DFT results

compound & symmetry & method & hole mass (harmonic mean over directions) [m_e] \\
\hline
ordered Mg0.5Zn0.5Se & No. 160 & PBEsol & 0.305 \\